Crystal & Space group & System & Method & Remark & Result & expt. \\
\hline
CsZnBr₃ & C2/m, No. 12 & (110) surface plane, d_slab = 7.7 Å & mTASK & doubtful: the result may have an error that comes from the set-up or the analysis & computed smallest direct gap 6.496 eV & - \\
BaYNO & Pca21 & (110) surface, 10.9 Å film & HISS & - & computed smallest direct gap 2.038 eV & - \\
Cd₃O₂S & Cc, No. 9 & - & r2SCAN+rVV10 & - & computed smallest direct gap 0.374 eV & - \\
K₂LiScCl₆ & I4/m, No. 87 & (100) surface plane, d_slab = 10.3 Å & r2SCAN & - & computed smallest direct gap 3.608 eV & - \\
ZrSnS₃Se & Pmn2₁, No. 31 & 2D form, 3 ML & HISS+SOC & - & computed smallest direct gap 1.740 eV & - \\
AsSBr & P2₁/m, No. 11 & 2D form, 1L & HSE06+D3 & - & computed smallest direct gap 2.399 eV & - \\
MgZn2Se3 & I-4m2 & (100) surface, 8.1 Å film & HSE06 & - & computed smallest direct gap 3.116 eV & - \\
Sr₃BeN₂O & P4/mmm, No. 123 & (110) surface plane, d_slab = 7.9 Å & HISS & - & computed smallest direct gap 2.160 eV & - \\
Sr5N2Se2 & C2/m & (100) surface, 11.5 Å film & HSEsol & - & computed smallest direct gap 1.691 eV & - \\
TaGaOCl₄ & C2, No. 5 & 2D form, 1L & HISS+SOC & - & computed smallest direct gap 3.488 eV; hole mass (harmonic mean over directions) 0.702 m_e & - \\
RbPO3 & P21/c & (100) surface, 11.9 Å film & PBEsol & - & computed smallest direct gap 5.030 eV & - \\
rutile tin(IV) oxide & P4₂/mnm, No. 136 & (101) surface plane, d_slab = 8.0 Å & r2SCAN & - & computed smallest direct gap 1.225 eV & bulk SnO2 (rutile, P42/mnm): band gap 3.5 eV \\
PbGeI₄ & C2/m, No. 12 & 2D form, 1L & HISS+SOC & - & computed smallest direct gap 3.066 eV & - \\
Ca₂ZrO₄ & Pbam, No. 55 & (010) surface plane, d_slab = 14.7 Å & HSEsol & - & computed smallest direct gap 4.764 eV & - \\
CsZnAs & P-6m2, No. 187 & (11-20) surface plane, d_slab = 10.6 Å & HISS+SOC & - & computed smallest direct gap 1.918 eV & - \\
Pb₄SnS₅ & C2/m, No. 12 & (010) surface plane, d_slab = 8.3 Å & PBEsol & - & computed smallest direct gap 1.115 eV & - \\
hafnium monosulfide & I4₁md, No. 109 & - & HISS & - & computed smallest direct gap 0.583 eV & - \\
PbBrI & Pnma, No. 62 & (110) surface plane, d_slab = 10.0 Å & HSE06 & - & computed smallest direct gap 3.505 eV & - \\
ordered Ga₀.₅In₀.₅As & Pmc2₁, No. 26 & - & sX-LDA & - & computed smallest direct gap 0.397 eV & Ga0.5In0.5As (alloy, F-43m): band gap 0.72 eV (polycrystal, 300 K, direct, n = 5e16 to 2.5e18 cm-3, photoconductivity) \\
Si₂CSn & Fmm2, No. 42 & (100) surface plane, d_slab = 12.8 Å & PBEsol & - & computed smallest direct gap 0.727 eV & - \\
ordered WS₁.₅Te₀.₅ & C2/m, No. 12 & 2D form, 2 ML & BEEF-vdW & - & computed smallest direct gap 1.540 eV & - \\
Ga₂Al₃AsSb₄ & Cm, No. 8 & (010) surface plane, d_slab = 8.6 Å & HSE06 & - & computed smallest direct gap 1.395 eV & - \\
Cs₂HfCl₄Br₂ & C2/m, No. 12 & - & HISS+SOC & - & computed smallest direct gap 5.538 eV & - \\
Ca₂AgAuAs₂ & P-6m2, No. 187 & (11-20) surface plane, d_slab = 6.6 Å & HSE12s & - & computed smallest direct gap 0.601 eV & - \\